With r2SCAN+rVV10, we obtain for rhombohedral MgPd₂Te₆ [R3̄] a ρ of 7.15 g/cm3, a decomposition energy (negative if stable) of 86 meV atom⁻¹, an E_coh of 3.24 eV atom⁻¹ and a N(EF) of 0.39 per eV per atom.

Calculations on scheelite-type LiLuF₄ with r2SCAN yield a ρ of 6.24 g/cm3, a decomposition energy (negative if stable) of -23 meV atom⁻¹ and an E_coh of 5.58 eV atom⁻¹. In the lab, it shows a density of 6.15 g/cm³.

With r2SCAN, we obtain for tetragonal SrNi₄Sb₂ [I4/mcm] a ρ of 7.98 g/cm3, a decomposition energy (negative if stable) of 51 meV atom⁻¹, an E_coh of 4.00 eV atom⁻¹ and a N(EF) of 0.60 per eV per atom.

With r2SCAN, we obtain for rhombohedral Ti₈C₄N [R3̄m] a ρ of 4.67 g/cm3, a decomposition energy (negative if stable) of 15 meV atom⁻¹, an E_coh of 6.60 eV atom⁻¹ and a N(EF) of 0.39 per eV per atom.

With r2SCAN, we obtain for monoclinic Th₃SbN₃ [C2/m] a ρ of 9.41 g/cm3, a decomposition energy (negative if stable) of -74 meV atom⁻¹ and an E_coh of 6.78 eV atom⁻¹.

Calculations on tetragonal Ba₂AgWO₆ [I4/m] with r2SCAN yield a ρ of 7.55 g/cm3, a decomposition energy (negative if stable) of 43 meV atom⁻¹, an E_coh of 5.55 eV atom⁻¹ and a N(EF) of 0.11 per eV per atom.

Calculations on hexagonal NbSi₂N₄ [P6₃/mmc] with r2SCAN yield a ρ of 4.50 g/cm3 and an E_coh of 6.14 eV atom⁻¹.

Calculations on TiNiGe [Pnma] with r2SCAN yield a ρ of 7.23 g/cm3, a decomposition energy (negative if stable) of 48 meV atom⁻¹, an E_coh of 5.11 eV atom⁻¹ and a N(EF) of 0.12 per eV per atom. When TiNiGe (Pnma) is measured, the density is 7.11 g/cm³ (NiTiSi type, 293 K, X-ray density, X-ray diffraction).

Calculations on monoclinic Ca₄Re₇O₂₈ [C2/c] with r2SCAN yield a ρ of 5.57 g/cm3, a decomposition energy (negative if stable) of 25 meV atom⁻¹, an E_coh of 5.77 eV atom⁻¹ and a N(EF) of 0.10 per eV per atom.

With r2SCAN, we obtain for tetragonal Mg₂ZnBeSe₄ [I4̄] a ρ of 3.98 g/cm3, a decomposition energy (negative if stable) of 32 meV atom⁻¹ and an E_coh of 3.50 eV atom⁻¹.

Calculations on orthorhombic ordered In₀.₅Ga₀.₅N [Pna2₁] with r2SCAN+rVV10 yield a ρ of 6.68 g/cm3, a decomposition energy (negative if stable) of 14 meV atom⁻¹ and an E_coh of 4.24 eV atom⁻¹.

With r2SCAN+rVV10, we obtain for tetragonal BiV₄O₈(AsO₄)₃ [P4̄] a ρ of 4.84 g/cm3, a decomposition energy (negative if stable) of 114 meV atom⁻¹ and an E_coh of 4.95 eV atom⁻¹.

Calculations on orthorhombic Mg₅Rh₂Pd [Immm] with LDA yield a ρ of 5.83 g/cm3 and a N(EF) of 0.29 per eV per atom.

With r2SCAN, we obtain for rhombohedral Bi₂SnS₄ [R3̄m] a ρ of 5.94 g/cm3, a decomposition energy (negative if stable) of 45 meV atom⁻¹ and an E_coh of 3.21 eV atom⁻¹.

Calculations on MgGa2SiN4 [I-42m] with r2SCAN+rVV10 yield a ρ of 4.72 g/cm3, a decomposition energy (negative if stable) of 28 meV atom⁻¹ and an E_coh of 5.01 eV atom⁻¹.

Calculations on triclinic Hg₂Mo₃I₈ [P1̄] with r2SCAN+rVV10 yield a ρ of 6.13 g/cm3 and an E_coh of 2.78 eV atom⁻¹.

With r2SCAN, we obtain for hexagonal Ta₂AlB₆ [P6/mmm] a ρ of 9.36 g/cm3, an E_coh of 6.77 eV atom⁻¹ and a N(EF) of 0.25 per eV per atom.

With r2SCAN, we obtain for orthorhombic ScHf₄O₉(OH) [Pca2₁] a ρ of 8.79 g/cm3, a decomposition energy (negative if stable) of 23 meV atom⁻¹ and an E_coh of 7.30 eV atom⁻¹.

Calculations on orthorhombic Cd₂BeO₃ [Cmc2₁] with r2SCAN yield a ρ of 6.47 g/cm3, a decomposition energy (negative if stable) of 82 meV atom⁻¹ and an E_coh of 4.16 eV atom⁻¹.

With PBEsol, we obtain for monoclinic Y₃Sc₇O₁₄ [Cm] a ρ of 4.88 g/cm3, a decomposition energy (negative if stable) of 14 meV atom⁻¹ and a N(EF) of 0.11 per eV per atom.

Calculations on triclinic Rh₅Bi₈ [P1̄] with r2SCAN yield a ρ of 11.50 g/cm3, a decomposition energy (negative if stable) of 30 meV atom⁻¹, an E_coh of 3.68 eV atom⁻¹ and a N(EF) of 0.46 per eV per atom.

Calculations on KTb2I7 [C2/m] with r2SCAN+rVV10 yield a ρ of 4.58 g/cm3 and a decomposition energy (negative if stable) of 76 meV atom⁻¹.

Calculations on orthorhombic Li₂SrB₁₃ [Cmmm] with r2SCAN yield a ρ of 2.67 g/cm3, a decomposition energy (negative if stable) of 48 meV atom⁻¹ and an E_coh of 5.66 eV atom⁻¹.

With PBEsol, we obtain for triclinic Na₃Li₁₂ScV₁₅O₄₅(BO₃) [P1] a ρ of 3.01 g/cm3 and a decomposition energy (negative if stable) of 31 meV atom⁻¹.